With PBEsol, we obtain for Ni₃Au₂CuSn₂ (space group Pm) (under uniaxial strain of +1.2% in the [100] direction) a cell volume per atom of 14.7 Å³/atom.
With PBEsol, we obtain for CaCu₄SbAs (space group Cmmm) (6 GPa) a cell volume per atom of 15.5 Å³/atom.